Within LDA, Pb2CdS3 in I4/mmm, #139 (+1.5% biaxial strain in the (110) plane, other dimensions held) is found to have an energy relative to the unstrained cell of 5.200 meV/atom and a mean in-plane stress, positive in tension of 2.284 GPa.
Within optB86b-vdW, SnReS4 in C2/m, #12 (at 4 GPa) is found to have a net magnetic moment of 0.00 μB per atom.
CrCoFe6 in I4/mmm, #139 was studied in PBEsol (remark: doubtful), where its formation energy equals 0.03 eV per atom.
Ta3Ag in Pm-3n, #223 was studied in EAM (force field), where its bulk modulus equals 173 GPa.
SnGe5 in Cm (at 2 GPa) was studied in LDA, where its volume equals 22.9 Å³ per atom.
ZnInAsTe in R3m, #160 was studied in PBEsol (remark: doubtful: the gap is so narrow that the bands may be inverted), where its hole mass (harmonic mean over directions) equals 0.279 m_e.
TiRuAl in Amm2, #38 was studied in rev-vdW-DF2, where its density of states within about 0.4 eV of the Fermi level equals 1.025 states/eV per atom.
Within PBEsol, La4GeP2Se in P-1, #2 is found to have a volume of 27.5 Å³ per atom.
Within PBEsol, KAlSe2 in I4/mcm, #140 (-1.2% biaxial strain in the (001) plane) is found to have an onset of strong absorption (10 per μm) of 3.634 eV, a reflectance at 589 nm of 19.73 %, a refractive index at 589 nm of 2.599, an extinction coefficient at 589 nm of 0.000, a refractive index at 193 nm of 1.944 and an extinction coefficient at 193 nm of 2.095.
FePt2Zn in P4/mmm (+1.2% biaxial strain in the (001) plane) was studied in LDA (remark: doubtful), where its magnetocrystalline anisotropy (positive for an easy axis) equals 0.132 meV/atom and its magnetocrystalline anisotropy per volume (positive for an easy axis) equals 1.580 MJ/m³.
Within SevenNet-l3i5 (machine-learned potential), Cu2AlBO4 in I-4, #82 is found to have a volume of 9.8 Å³ per atom.
NbW7 in P4/mmm was studied in HSE06, where its volume equals 16.0 Å³ per atom.
Within PET-OMAD-S+D3(BJ) (machine-learned potential), Mg2SnSe4 in Fd-3m (+1.6% biaxial strain in the (001) plane) is found to have a volume of 23.9 Å³ per atom.
Within PBEsol, KTcCl6 in R-3m (+1.12% shear strain between [1-100] and [11-20]) is found to have a density of states within about 0.2 eV of the Fermi level of 1.300 states/eV per atom, an energy relative to the unstrained cell of 0.016 meV/atom and a shear stress of 0.027 GPa.
Nb4Co3Ni in Amm2 was studied in PET-OMat-S (machine-learned potential), where its formation energy equals -0.10 eV per atom.
pyrite platinum pernitride (+1.5% uniaxial strain along [001]) was studied in HSE06, where its theoretical smallest direct gap equals 2.710 eV, its energy relative to the unstrained cell equals 5.112 meV/atom and its uniaxial stress, positive in tension equals 11.75 GPa.